Calculated properties

Crystal & Case & Method & Remark & IR intensity increase ΔI per cell, as one line of the same peak height [km/mol] \\
\hline
adsorbate-free Mo(110) & gain peak (mostly the antisymmetric C-H stretch of CH3 bonded to Pt) in the infrared difference spectrum (after less before, reacting groups only, field normal to the surface, 20 cm-1 line width) of the step Pt(MeCp)Me3 → Pt(MeCp)Me2* + Me*, 1.1 nm² per periodic cell & r2SCAN+rVV10 & not checked against measurements; other bonds also changed, which the equation doesn't show; the product may have lower forms & 1.2 \\
otherwise hydrogen-saturated 2×1 silicon (001) surface & gain peak (mostly the Sb-H stretch of SbH2 bonded to Ge) in the infrared difference spectrum (after less before, reacting groups only, field normal to the surface, 20 cm-1 line width) of the step SbH3(g) → SbH2* + H* (at the two atoms of one dimer (bare Ge and bare Ge)), 2.4 nm² per periodic cell & r2SCAN+rVV10 & not checked against measurements; the product may have lower forms & 10 \\
β-Si₃N₄(0001) surface terminated with 6.0 NH₂ and 6.0 NH per nm² & gain peak (mostly the umbrella of CH3 bonded to C) in the infrared difference spectrum (after less before, reacting groups only, field normal to the surface, 20 cm-1 line width) of the step N-H* + Si(nPr)(OMe)3 → N-Si(nPr)(OMe)2* + MeOH, 1.5 nm² per periodic cell & r2SCAN+rVV10 & not checked against measurements; the product may have lower forms & 1.4 \\
hydroxylated α-cristobalite SiO₂(101) (single silanols, 4.9 OH/nm²) & gain peak (mostly the O-H stretch of weakly hydrogen-bonded OH bonded to Hf and Si) in the infrared difference spectrum (after less before, reacting groups only, field normal to the surface, 20 cm-1 line width) of the step O-HfI3* + NH3 → O-HfI2(NH2)* + HI (earlier: HfI4 binds at O-H and loses I as HI), 1.6 nm² per periodic cell & r2SCAN+rVV10 & not checked against measurements; the product may have lower forms & 19 \\
adsorbate-free Rh(111) & gain peak (mostly the umbrella of CH3 bonded to In) in the infrared difference spectrum (after less before, reacting groups only, field normal to the surface, 20 cm-1 line width) of the step InMe3 → InMe2* + Me*, 1.0 nm² per periodic cell & r2SCAN+rVV10 & not checked against measurements; the product may have lower forms & 11 \\
adsorbate-free Al(111) & gain peak (mostly the rock of CH3 bonded to N; the lower in wavenumber of 2 such) in the infrared difference spectrum (after less before, reacting groups only, field normal to the surface, 20 cm-1 line width) of the step SiMe3(NMe2) → SiMe3* + NMe2*, 1.1 nm² per periodic cell & r2SCAN+rVV10 & not checked against measurements; the product may have lower forms & 1.6 \\
adsorbate-free Co(0001) & gain peak (mostly the symmetric C-H stretch of CH3 bonded to C) in the infrared difference spectrum (after less before, reacting groups only, field normal to the surface, 20 cm-1 line width) of the step EtSH → SEt* + H* (EtSH dissociates at a bond to H), 0.8 nm² per periodic cell & r2SCAN+rVV10 & not checked against measurements; the product may have lower forms & 1.3 \\
hydroxylated α-Al2O3(1-102), with 4.1 terminal OH and 4.1 bridging OH per nm² & gain peak (mostly the O-H stretch of hydrogen-bonded OH bonded to three Al; the highest in wavenumber of 3 such) in the infrared difference spectrum (after less before, reacting groups only, field normal to the surface, 20 cm-1 line width) of the step O-H* + SiMe3(NMe2) → O-SiMe3* + HNMe2, 1.2 nm² cell & r2SCAN+rVV10 & not checked against measurements; the product may have lower forms & 230 \\
adsorbate-free Cu(111) & gain peak (mostly the C-O stretch of CO bonded to three Cu) in the infrared difference spectrum (after less before, reacting groups only, field normal to the surface, 20 cm-1 line width) of the step Mo(CO)6 → Mo(CO)5* + CO*, 0.9 nm² per periodic cell & r2SCAN+rVV10 & not checked against measurements; the product may have lower forms & 30 \\
adsorbate-free Ru(0001) & gain peak (mostly the umbrella of CH3 bonded to N) in the infrared difference spectrum (after less before, reacting groups only, field normal to the surface, 20 cm-1 line width) of the step Ti(NMe2)4 → Ti(NMe2)3* + NMe2*, 1.0 nm² per periodic cell & r2SCAN+rVV10 & not checked against measurements; the product may have lower forms & 2.5 \\
amorphous InGaZnO4 with 6.9 OH per nm² & gain peak (mostly the antisymmetric Si-H stretch of SiH2 bonded to two O) in the infrared difference spectrum (after less before, reacting groups only, field normal to the surface, 20 cm-1 line width) of the step O-SiH2(NEt2)* + H2O → O-SiH2(OH)* + HNEt2 (earlier: SiH2(NEt2)2 binds at O-H and loses NEt2 as HNEt2), 1.2 nm² cell & r2SCAN+rVV10 & not checked against measurements; one small patch, and a learned potential made the glass; the product may have lower forms & 50 \\
adsorbate-free Ir(111) & gain peak (mostly the antisymmetric deformation of CH3 bonded to Si) in the infrared difference spectrum (after less before, reacting groups only, field normal to the surface, 20 cm-1 line width) of the step SiHMe3 → SiMe3* + H*, 1.0 nm² per periodic cell & r2SCAN+rVV10 & not checked against measurements; the product may have lower forms & 3.1 \\